Calculated properties

Within transition-state theory on ωB97M-V//r2SCAN+rVV10, the reaction hexyne → C6H10(CH3)* (in which the surface's Si-C bond parts, with what it took from the surface in brackets; hexyne = 3-hexyne) on methylated amorphous SiO2 (a model of SiOCH), with 2.8 Si-CH3 and 1.4 OH per nm² (1.45 nm² cell, gas at 10 Pa) (remark: r2SCAN+rVV10 missed its lab check on sticking probabilities; one patch of a glass that a learned potential made; the slab may have a lower form; with estimated vibrations) is found to have a log10(k/s⁻¹) from the adsorbed state at 250 °C of -23.8.
The reaction N-H* + HfCl4 → N-HfCl3* + HCl on β-Si₃N₄(0001) with surface group densities of 6.0 nm⁻² (OH) and 6.0 nm⁻² (NH) (in-plane cell area 1.50 nm², pressure of the gas 10 Pa) was studied in transition-state theory on rev-vdW-DF2//r2SCAN+rVV10 (remark: this method missed its lab check on sticking probabilities; a higher saddle may lie on the way; a lower path may exist; includes a surface proton's move; other bonds change too; the slab has a lower form; with estimated vibrations), where its log10(k/s⁻¹) from the adsorbed state at 250 °C equals -11.4.